formula, symmetry, case, theory, remark, surface formation energy [J m-2]
AlCd2AgSe4(100), "I-42m, tetragonal", 12.0 Å film, r2SCAN+D3(BJ)-ATM, doubtful: it includes the strain energy of another functional's geometry, 0.68